First-principles data

In4Ga3PAs6 [R3m] was studied in GGA-PBE, where its E_form equals -0.26 eV atom⁻¹.

Within PET-OMat-S (machine-learned potential), Mg3ZnS4 [P-43m] is found to have a cell volume per atom of 22.4 Å3/atom.